YRuIr (space group Imma), -1.2% biaxial strain in the (001) plane by DFT (r2SCAN) -> longest Ru–neighbour distance in the first coordination sphere 2.680 Å, strain perpendicular to the (001) plane 1.627 %
orthorhombic Mo1 Ru5 (space group Cmmm, No. 65), -1% biaxial strain parallel to (001) by DFT (r2SCAN) -> longest Ru–neighbour distance in the first coordination sphere 2.723 Å, strain perpendicular to the (001) plane 1.124 %
monoclinic Co1 Mo4 Ni1 Ru6 (space group Cm, No. 8), -1.5% strain applied along the [001] axis by DFT (r2SCAN) -> longest Ru–neighbour distance in the first coordination sphere 2.743 Å, strain averaged over the two transverse directions 0.514 %
orthorhombic Ru1 Si1 Zr1 (space group Pnma, No. 62), -1.2% strain applied along the [001] axis by DFT (r2SCAN) -> longest Ru–neighbour distance in the first coordination sphere 2.491 Å, strain averaged over the two transverse directions 0.510 %